NiNbGe [P4/nmm, No. 129], lattice parameters set to ZrNiGe values / rSCAN / density of states within about 0.2 eV of the Fermi level 0.789 states/eV per atom